Simulation summary

Formula; Case; Theory; Remark; Log10 of the zero-point-corrected reverse rate per second (at 125 °C); Log10 of the zero-point-corrected reverse rate per second (at 400 °C)
N dangling bond (backed by two Si) near the interface of Si2N2O on Si(001); 0.9 Å into the amorphous Si2N2O from interface 1, total charge 0, reaction: N-H → bare N + H in a nearby bond; HISS + transition-state theory with a kT/h prefactor; "one path at one site in one model; the atom ends bonded to another, not bare; the bonds that change differ from those named; not checked against measurements"; -15.2; -3.5
dangling bond on an In atom bonded to two P and one O, close to the interface of In-terminated InP(001) with HfO2; 0.9 Å into the InP from interface 2, the lower cation-terminated (001) face of InP against HfO2, total charge +1, reaction: In-H + H in a bond of the channel → bare In + H2; r2SCAN + transition-state theory with a kT/h prefactor; "one path at one site in one model; the bonds that change differ from those named; the products have a lower arrangement; not checked against measurements"; -0.4; 5.3
oxygen vacancy (V_O) close to the interface between amorphous HfO2 and amorphous In2O3; 0.0 Å into the amorphous HfO2 from interface 1, total charge +2, reaction: H in the O vacancy + H on a nearby anion → the vacancy + H2; r2SCAN + transition-state theory with a kT/h prefactor; "one path at one site in one model; an end point may not be fully relaxed; may include a change elsewhere in the stack; not checked against measurements"; 10.7; 11.8
near-interface dangling-bond defect on a Si atom bonded to three O atoms, in SiO2 on (001) silicon (model 2); 2.6 Å into the amorphous SiO2 from interface 1, total charge 0, reaction: Si-H + H2O → Si-OH + H2; RPBE + transition-state theory with a kT/h prefactor; "one path at one site in one model; the products have a lower arrangement; not checked against measurements"; -20.2; -6.4
Ge DB backed by three Ge atoms near the Ge(001)/GeO2 interface; 1.5 Å into the Ge from interface 2, total charge 0, reaction: Ge• + H2 → Ge-H + H; LC-ωPBE + transition-state theory with a kT/h prefactor; "one path at one site in one model; the released atom ends up bonded, not free; not checked against measurements"; 9.7; 11.2
threefold-coordinated Si atom bonded to two O and one Si near the interface of SiO2 on Si0.75Ge0.25(110) strained to the in-plane lattice constant of Si; 1.4 Å into the amorphous SiO2 from interface 1, total charge 0, reaction: Si-H + H2O → Si-OH + H2; HISS + transition-state theory with a kT/h prefactor; "one path at one site in one model; the products have a lower arrangement; not checked against measurements"; -11.9; -1.5
a Ge dangling bond (backed by two Ge and one O) near the interface of SiO2 on Ge(001); 0.6 Å into the Ge from interface 1, total charge 0, reaction: Ge• + H2O → Ge-OH + H; HSE06 + transition-state theory with a kT/h prefactor; "one path at one site in one model; the bonds that change differ from those named; the released atom ends up bonded, not free; an end point may not be fully relaxed; not checked against measurements"; 10.6; 11.8
threefold-coordinated Si with two C and one N neighbours and an unpaired dangling bond, near the nitrided SiO2/4H-SiC(11-20) interface; 0.6 Å into the 4H-SiC from interface 1, total charge 0, reaction: Si• + HCl → Si-Cl + H; r2SCAN + transition-state theory with a kT/h prefactor; "one path at one site in one model; the products have a lower arrangement; not checked against measurements"; 6.2; 9.2